According to r2SCAN+rVV10, Al4Sb3As (I-42m) has a formation energy of -0.31 eV per atom.
At the DFT-r2SCAN level, intermetallic HfNbPt2 (Amm2, no. 38) shows a calculated band gap of 0.00 eV.
At the r2SCAN+U level, cesium iron oxide (Cs3FeO3) (C2/m, no. 12) shows a formation energy of -1.57 eV per atom.
At the DFT-r2SCAN level, europium scandium oxide (Eu2Sc2O5) (Ima2, no. 46) shows a volume of 14.6 Å³ per atom.
At the r2SCANh level, O6 Sr1 Te1 Ti1 (P312, no. 149) shows a formation energy of -2.46 eV per atom.
At the r2SCAN+rVV10 level, intermetallic NiBi2 (P21/m, no. 11) shows a density of 10.79 g/cm³, an energy above competing phases of 38 meV/atom, a cohesive energy of 3.30 eV/atom and a states at Fermi level of 0.52 per eV per atom.
At the r2SCAN+rVV10 level, LuGaI (P-3m1) shows a formation energy of -1.09 eV per atom.
At the DFT-r2SCAN level, calcium iridium silicide (Ca5Ir9Si4) (R-3m, no. 166) shows a magnetic moment of 0.00 μB per atom.
At the r2SCANh level, KLiLu2O4 (Amm2) shows a calculated band gap of 4.66 eV.
According to HSE06+D3, beryllium titanium selenide (Be2TiSe4) (I-42m, no. 121) has a formation energy of -0.82 eV per atom.
Experimentally, P1 Ru1 S1 (P21/c) has a density of 6.04 g/cm³ (arsenopyrite type, 298 K, X-ray density). At the DFT-r2SCAN level, P1 Ru1 S1 (P21/c, no. 14) shows a density of 6.04 g/cm³, an energy above competing phases of 44 meV/atom and a cohesive energy of 4.90 eV/atom.
According to DFT-r2SCAN, Cs2NaTaS4 (C2/c) has a formation energy of -1.46 eV per atom.
At the r2SCAN+rVV10 level, Cl6 Cu1 I2 Nb1 (Cm, no. 8) shows a formation energy of -1.02 eV per atom.
At the DFT-HSE06 level, rubidium palladium telluride (Rb2Pd3Te4) (Fmmm, no. 69) shows a calculated band gap of 0.95 eV.
At the r2SCAN+rVV10 level, SbSiI6Cl (P-3) shows a calculated band gap of 2.62 eV.
At the DFT-r2SCAN level, intermetallic Li2CoBe2 (I4/mmm, no. 139) shows a formation energy of -0.03 eV per atom.
According to DFT-HSE06, Rb2K4O3 (C2/m) has a volume of 23.2 Å³ per atom.
At the DFT-r2SCAN level, Gd1 I6 Te1 (P1, no. 1) shows a formation energy of -0.80 eV per atom.
According to DFT-PBE, natroxalate (NaCO2) has a calculated band gap of 3.47 eV.
According to DFT-r2SCAN, N3 Pa1 Si1 (R-3c, no. 167) has a magnetic moment of 0.00 μB per atom.
At the DFT-HSE06 level, Mg1 N1 O2 Ta1 (Cc, no. 9) shows a volume of 11.1 Å³ per atom.
At the DFT-HSE06 level, C2 Fe1 Na2 O6 (R-3, no. 148) shows a calculated least direct gap of 3.82 eV.
According to DFT-r2SCAN, Ba2Ru3In (R-3m) has a formation energy of 0.26 eV per atom.
According to DFT-r2SCAN, nickel tantalum oxide (NiTa2O6) (P42/mnm, no. 136) has a formation energy of -2.69 eV per atom.
At the DD-r2SCANH with spin-orbit coupling level, beta-GaSe (P63/mmc, no. 194) shows an excess of the least direct gap over the band gap by DD-r2SCANH of 0.12 eV.
According to r2SCANh, Ag2 B1 In1 Se4 (I-4, no. 82) has a volume of 23.4 Å³ per atom.
According to DFT-r2SCAN, H1 O6 Re1 W1 (Pm, no. 6) has a shear modulus of 108.1 GPa and a Young's modulus of 256 GPa.
According to DFT-PBE, cesium holmium copper selenide (CsHo2CuSe4) (Cmcm, no. 63) has a volume of 27.4 Å³ per atom.
At the DFT-HSE06 level, Ba3 Cl1 Ga1 S4 (Pnma, no. 62) shows a calculated least direct gap of 4.19 eV.
According to DFT-r2SCAN, intermetallic NiCu2Zn (P4/mmm, no. 123) has a magnetic moment of 0.00 μB per atom.
At the DFT-r2SCAN level, Li3MoIr3 (P3m1) (no spin) shows a formation energy of -0.17 eV per atom.
At the DFT-PBE level, cesium ytterbium bromide (CsYbBr3) (P4/mbm, no. 127) shows a volume of 38.4 Å³ per atom.